Computed values

Compound, Symmetry, Method, Bulk elastic modulus [GPa]
orthorhombic Ca7Al4Ge6, "Amm2, orthorhombic", r²SCAN, 52
Y2Os3Ir, R-3m, r²SCAN, 219